According to RPBE-D3//r2SCAN+rVV10, H2S adsorption on SH- and H-covered Ge(100)-2×1, one SH and one H per dimer, all SH on the same side of the row (undissociated, 0.78 molecules/nm²) (remark: not checked against measurements) has a binding energy to the surface (negative if bound) of -0.28 eV. At the LAK on r2SCAN geometries level, an O atom (bonded to 4 In; 3.05 Å from the defect) (the lower in coupling of 2 such) at an O vacancy holding two H (charge +2; as one H on metal and a hydroxyl; the missing O was bonded to 3 In; nearest metals In at 1.8 Å, In at 2.2 Å, In at 2.3 Å, In at 3.7 Å and In at 3.7 Å) in a-In-Ga-O (cation ratio In:Ga = 3:1) (remark: such values missed their lab check; a learned potential made the glass) shows a ¹⁷O C_Q of -2.50 MHz.